Simulation summary

alpha-gallium nitride, P dopant on a N site adjacent to a vacant N site, charge 0, spin 1/2, about Cs symmetry, nucleus: Ga with 3 N at 1.96 to 1.97 Å and 1 Ga at 2.65 Å, 3.2 Å from the atom with the most spin
functional: r2SCAN on HSE06 geometries
remark: the isotropic part lacks core polarization; in a test radical the isotropic part was over 25% off the all-electron value
isotropic hyperfine parameter a(⁶⁹Ga): 506 MHz
⁶⁹Ga anisotropic hyperfine parameter b (A∥ = a + 2b): 27.5 MHz

free pair of neutral lithium and strontium atoms, lowest electronic state identified
functional: scalar-relativistic r2SCAN
HOMO level at 0.8 Å separation: -2.86 eV
HOMO level at 0.9 Å separation: -2.76 eV
HOMO level at 1 Å separation: -2.72 eV
HOMO level at 1.1 Å separation: -2.72 eV
HOMO level at 1.2 Å separation: -2.73 eV
HOMO level at 1.3 Å separation: -2.75 eV

W(110) (clean surface), tetrakis(tert-butoxo)hafnium adsorbed, in-plane cell area 1.48 nm²
functional: r2SCAN+rVV10
supercell dipole moment change due to adsorption, positive when the positive end points to the vacuum: 1.50 e Å
change in work function upon adsorption: -1.82 eV
zero-point energy correction to the adsorption energy: -0.06 eV
entropy change on adsorption (harmonic approximation, 250 °C, 1 bar): -316 J/(mol K)

methyl-terminated amorphous SiO2 with residual OH (2.8 Si-CH3 and 1.4 OH per nm²), a model of SiOCH, reaction O-H* + MoO2Cl2 → O-MoO2Cl* + HCl at a full inhibitor layer of butylphosphonic acid (bound by BuPO3H2 + OH* → PC4H10O3* + H2O; 0.7 per nm²), in-plane cell area 1.45 nm²
functional: ωB97M-V//r2SCAN+rVV10
remark: not checked against measurements; one patch of a glass that a learned potential made; the separated products may be too high; the slab may have a lower form
overall reaction energy, separated reactants to separated products: 0.42 eV

3C-gallium phosphide, Mo dopant on a Ga site, charge state -1, free-carrier scattering neglected, defect concentration 1 × 10²⁰ cm⁻³
functional: r2SCAN + T-matrix and Boltzmann transport
remark: this method missed its lab check on dopants that give free carriers; the defect's scattering is probably a little low
relative decrease in lattice thermal conductivity κL at 300 K: 22 %
additional thermal resistivity at 300 K: 2.7 m K/kW

gas-phase dissociative ionization e⁻ + Pd(allyl)(OH) → Pd(OH) + allyl⁺ + 2 e⁻
functional: ωB97M-V//ωB97X-D3(BJ)
remark: not checked against measurements; unsure, as CCSD(T) disagrees
thermodynamic threshold energy at 0 K: 10.52 eV

wurtzite aluminum nitride (P63mc), As dopant on a N site, orientation-averaged, defect charge +2, spin moment 2 μB, concentration 1·10²⁰ cm⁻³, neglecting scattering by free electrons and holes
functional: r2SCAN + T-matrix and Boltzmann transport
remark: this method missed its lab check on dopants that give free carriers; the defect's scattering is probably a little low; leaves out scattering by the defect's spin or reorientation; rough, as its electronic state depends on the k-points
lattice contribution to thermal conductivity at 300 K including boundary scattering with Lb = 20 nm: 24.1 W/m-K
lattice contribution to thermal conductivity at 300 K including boundary scattering with Lb = 100 nm: 42.3 W/m-K
lattice contribution to thermal conductivity at 300 K including boundary scattering with Lb = 1000 nm: 58.0 W/m-K

bare cubic TaN(100), distorted versus amorphous HfO2 with 6.7 OH per nm², initial uptake of MoO2Cl2 with no inhibitor, at 10 Pa precursor
functional: transition-state theory on optB88-vdW//r2SCAN+rVV10 (no better than guessing on published processes)
remark: r2SCAN+rVV10 missed its lab check on sticking probabilities; first steps on ideal surfaces, not a film's selectivity; one patch of a glass that a learned potential made; this approach missed its lab check on selectivity; uptake on TaN(100) may be too high
log₁₀ of the uptake-rate ratio of TaN(100) to HfO2 at 250 °C: 0.0
log₁₀ of the uptake-rate ratio of TaN(100) to HfO2 at 400 °C: 0.0
log₁₀ of the uptake-rate ratio of TaN(100) to HfO2 at 550 °C: 0.1

otherwise clean Si0.5Ge0.5(001)-(2×1) coherently strained to Si (−2.0% strain), reaction SiH3* → SiH2* + H* (decomposition of an adsorbed fragment; the group's H moves to a surface Si atom that is three or more bonds from its site, and its Si atom bonds to a surface Ge atom that is two bonds from its site) at the two atoms of one dimer (Si-SiH3 and Si-H), in-plane supercell area 2.36 nm²
functional: r2SCAN+rVV10
remark: a state with two lone dangling bonds may have a lower, spin-polarized form; one random arrangement of the alloy; the reference surface relaxed to a lower form
d_H-Si (new bond, final state): 1.49 angstrom
d_Si-Ge (new bond, final state): 2.46 angstrom

unsupported 6-cation-layer (100) slab cleaved from ferroelectric o-HfO2 (Pca21), polar axis along c, each face with 1 × (2 N substituted for 3 O) per 25 Å² surface cell
functional: r2SCAN+rVV10
remark: the same calculation in HSE06 missed its lab check; the k-mesh can miss a band edge
ionization energy from the bulk VBM averaged over both surfaces: 7.86 eV

CH3 on N's site in free-standing monolayer h-BN
functional: r2SCAN+rVV10+SOC
remark: the same atoms are lower as another defect; one charge is never the lowest in HSE06 (negative U); such values missed their lab check
(0/+) CTL above the VBM: -1.10 eV
(+1/0) transition level referenced to vacuum: -7.15 eV
(-/0) CTL above the VBM: 5.86 eV
(0/-1) transition level referenced to vacuum: -0.18 eV

reaction MoO2(acac)2* + O* → MoO2(acac)* + CH3C(O)2CHC(CH3)O* on Mo(110), acac: acetylacetonate
functional: harmonic transition-state theory on rev-vdW-DF2
remark: this method missed its lab check on barriers; the saddle has no imaginary mode on a rigid slab
lg(kf/s⁻¹) at 200 °C, site-normalised, unit coverages: -4.7
lg(kf/s⁻¹) at 300 °C, site-normalised, unit coverages: -1.8
lg(kf/s⁻¹) at 400 °C, site-normalised, unit coverages: 0.3
log₁₀(k_−1/s⁻¹), reverse step, per site with θ = 1 for each reacting adsorbate, T = 300 °C: -1.9

Nb(CO)3* on Si-terminated NbSi2(10-12)
functional: rev-vdW-DF2
adsorbate net charge from Bader charge analysis: 0.22 e
adsorption-induced work function shift Δφ for a surface area of 1.53 nm² per adsorbate: 0.16 eV
largest harmonic frequency of the adsorbed species: 1980 1/cm

the reaction CH2CH* → C2H2* + H* on Pt(111)
functional: RPBE//rev-vdW-DF2
Ea from the adsorbed reactant: 0.89 eV

wurtzite AlN alloyed with Y at 8.33% of the cation sites, (0001) epitaxial film, -1% biaxial strain, alloy modeled by one Al44Y4N48 SQS
functional: r2SCAN+rVV10
remark: this method missed its lab check
kt²: 6.9 %

C migration toward the interior of CoSi2 at its Co/Si-terminated (110) facet, 1.2 C/nm², most stable site at depth ≤ 2.15 Å → most stable site at 2.15–4.3 Å depth
functional: r2SCAN+rVV10 on rescaled rev-vdW-DF2 geometries
remark: not checked against measurements; a lower route may have been missed
Ea (overall, without ZPE): 1.59 eV